| Formula | Symmetry | System | Method | Remark | Result |
|---|---|---|---|---|---|
| pseudomorphic Si0.5Ge0.5 on Si(001) | - | Ge atom (bonded to 3 Si at 2.37 to 2.40 Å and 1 Ge at 2.44 Å; 3.9 Å from the defect's centre; 4.9 Å into the Si0.5Ge0.5 from the interface) at a Ge vacancy (charge 0; 2.1 Å into the Si0.5Ge0.5 from the interface) in a stack | HSE06 ΔSCF | atoms' shifts narrowly missed their lab check; one small model of the interface | core-level Ge 2p binding-energy shift (relative to the same atom without the defect) -0.09 eV |
| GeO2-on-germanium system with (001) substrate orientation | - | Ge atom (bonded to 1 H at 1.62 Å and 3 Ge at 2.44 Å; bonded to the added H; 3.9 Å into the Ge from the interface) at interstitial H (charge -1; 5.0 Å into the Ge from the interface) in a stack | PBEsol ΔSCF on HSE06 geometries | atoms' shifts narrowly missed their lab check; one small model of the interface | core-level Ge 2p binding-energy shift (relative to the mean line inside the Ge without the defect) -0.40 eV; initial-state part of the Ge 2p shift (relative to the mean line inside the Ge without the defect) -0.46 eV; final-state (screening) part of the Ge 2p shift (relative to the mean line inside the Ge without the defect) 0.06 eV |
| monoclinic ZrO2 | P21/c | Al on Zr's site next to Ge on Zr's site, charge -3, atom: Ge with 3 O at 1.97 to 2.02 Å, part of the defect | HSE06 ΔSCF on r2SCAN geometries | such values missed their lab check | core-level Ge 2p binding-energy shift (relative to Ge on Zr's site at charge 0) -2.23 eV |
| diamond-cubic germanium | #227 | antimony–vacancy complex (SbGe–VGe), at the measured lattice, charge -3, atom: Ge with 4 Ge at 2.49 to 3.20 Å, 2.0 Å from the defect | r2SCAN ΔSCF | such values missed their lab check; one k-point can split like atoms by about 0.3 eV | core-level Ge 2p binding-energy shift (relative to the perfect crystal) -1.22 eV; initial-state part of the Ge 2p shift (relative to the perfect crystal) -1.21 eV; final-state (screening) part of the Ge 2p shift (relative to the perfect crystal) -0.01 eV |
| alpha-quartz GeO2 | P3121 | Hf on Ge's site, charge 0, atom: Ge with 4 O at 1.73 to 1.76 Å, 3.3 Å from the defect | PBEsol ΔSCF on r2SCAN geometries | such values missed their lab check | core-level Ge 2p binding-energy shift (relative to the perfect crystal) -0.18 eV |
| wurtzite aluminum nitride | #186 | germanium–germanium complex (GeAl–GeAl), charge 0, atom: Ge with 3 N at 2.00 to 2.01 Å, part of the defect | PBEsol ΔSCF on r2SCAN geometries | such values missed their lab check | core-level Ge 2p binding-energy shift (relative to Ge on Al's site at charge +1) -2.07 eV |
| SiO2 on strained Si0.75Ge0.25(001) lattice-matched in plane to Si | - | Ge atom (bonded to 2 Si at 2.40 to 2.41 Å and 1 Ge at 2.58 Å; 2.0 Å from the defect's centre; 8.1 Å into the Si0.75Ge0.25 from the other interface) at a Si vacancy (charge 0; 8.9 Å into the Si0.75Ge0.25 from the interface) in a stack | HSE06 ΔSCF | atoms' shifts narrowly missed their lab check; one small model of the interface; the alloy is an ordered stand-in | core-level Ge 2p binding-energy shift (relative to the same atom without the defect) 0.09 eV |
| cubic Y2O3 | Ia-3 | Ge on Y's site next to a vacancy of O, charge -1, on the Y site with 6 O at 2.25 to 2.33 Å, atom: Ge with 2 O at 1.91 to 1.92 Å and 2 Y at 3.00 to 3.01 Å, part of the defect | r2SCAN ΔSCF | such values missed their lab check | core-level Ge 2p binding-energy shift (relative to Ge on Y's site at charge +1) -2.89 eV; initial-state part of the Ge 2p shift (relative to Ge on Y's site at charge +1) -1.96 eV; final-state (screening) part of the Ge 2p shift (relative to Ge on Y's site at charge +1) -0.93 eV |
| C | Fd-3m | Ge on C's site next to O on C's site, charge +2, atom: Ge with 3 C at 1.76 Å and 1 O at 1.82 Å, part of the defect | r2SCAN ΔSCF | such values missed their lab check; one k-point can split like atoms by about 0.3 eV | core-level Ge 2p binding-energy shift (relative to Ge on C's site at charge 0) 3.01 eV; initial-state part of the Ge 2p shift (relative to Ge on C's site at charge 0) 2.83 eV; final-state (screening) part of the Ge 2p shift (relative to Ge on C's site at charge 0) 0.18 eV |
| wurtzite gallium nitride | - | calcium–germanium complex (CaGa–GeGa), charge 0, atom: Ge with 4 N at 1.83 to 1.91 Å, part of the defect | PBEsol ΔSCF on r2SCAN geometries | such values missed their lab check | core-level Ge 2p binding-energy shift (relative to Ge on Ga's site at charge +1) -0.53 eV |